Compound  Space group  Case  Method  Volume [Å³/atom]
ordered In0.5Ga0.5Bi  R-3m  -  DFT (PBE)  29.3
AuInO  Cmme  at 3 GPa  DFT (PBE)  19.9
Sb2Se6W  Aea2  -  DFT (PBEsol)  26.3
TiPtS2Se2  P3m1  -  PBE+D3(BJ)  20.0